Calculated properties

## triclinic Mg2V2O7, -3% biaxial strain in the (010) plane
HSE06 results
computed energy gap: 4.28 eV

## rhombohedral Ga2AlB2P5 (R3m), on the lattice of Ga2AlB2As5
LDA results
computed energy gap: 0.69 eV

## rhombohedral Sr6Ca2N4Se (R3m), -0.8% biaxial strain in the (0001) plane
AM05 results
computed energy gap: 0.37 eV

## rhombohedral scandium lead titanium oxide Sc2PbTiO6 (R3), +3.6% biaxial strain in the (0001) plane, other dimensions held
DD-r2SCANH results
computed energy gap: 4.19 eV

## hexagonal tungsten nitride W2N (P63/mmc), -0.8% biaxial strain in the (0001) plane
HSE06 results
computed energy gap: 0.00 eV

## trigonal potassium strontium bismuth iodide KSrBiI6 (P312), on the lattice of KCaBiI6
r2SCAN results
computed energy gap: 3.22 eV

## Sb4Se4TeS (P2/m), -1% biaxial strain in the (001) plane
HSE06+D3(BJ) results
computed energy gap: 0.16 eV

## tetragonal Na2RuO2Cl4 (I4/mmm)
DD-RSH-CAM results
computed energy gap: 4.59 eV

## BSeCl (Amm2), +1% uniaxial strain along [010]
HSE06+D3 results
computed energy gap: 2.94 eV

## rhombohedral CdLa2SiO6 (R-3), on the lattice of MgLa2SiO6
HSE06 results
computed energy gap: 6.10 eV

## tetragonal zirconium ruthenium nitride ZrRuN (P4/nmm)
optB88-vdW results
computed energy gap: 0.00 eV

## zinc-blende GaAs (F-43m), +1.5% uniaxial strain along [001]
BLYP results
computed energy gap: 0.00 eV
expt.: unstrained GaAs (F-43m): band gap = 1.43 eV (bulk)

## trigonal Hf3V3C2N4 (P3m1), on the lattice of Ti3V3C2N4
HSE06 results
computed energy gap: 0.00 eV

## monoclinic Zr-Ag-Au-In compound Zr8AgAuIn2 (C2/m), +1% biaxial strain in the (001) plane
HISS+SOC results
computed energy gap: 0.00 eV

## cubic Zr-Fe-Pd compound ZrFe4Pd (F-43m)
r2SCAN+rVV10 results
computed energy gap: 0.00 eV

## cubic Mg-Sc-Au-Cu compound MgScAuCu (F-43m), on the lattice of MgScIrCu
HSE12s results
computed energy gap: 0.00 eV

## orthorhombic AlGa3N2AsSb (Pmm2)
HSE06 results
computed energy gap: 0.00 eV

## tetragonal Sc-Ti-Cu-Ga compound ScTiCuGa (P4mm)
HSE12 results
computed energy gap: 0.00 eV

## ZnSnPAs (I212121)
HSE12 results
computed energy gap: 1.43 eV

## hexagonal Mg-Ga compound MgGa (P-6m2)
HSE06 results
computed energy gap: 0.00 eV

## tetragonal strontium scandium oxide Sr2Sc2O5 (P4/mmm), on the lattice of Ba2Sc2O5
r2SCAN results
computed energy gap: 2.36 eV

## monoclinic Li2Al2SSe3 (C2)
r2SCAN50 results
computed energy gap: 6.39 eV

## tetragonal lanthanum ruthenium zinc boride LaRuZnB2 (I-4m2)
PBEsol+DMFT results
computed energy gap: 0.00 eV

## HfNi2Si2 (I4/mmm), -1% uniaxial strain along [001]
PBEsol+DMFT results
computed energy gap: 0.00 eV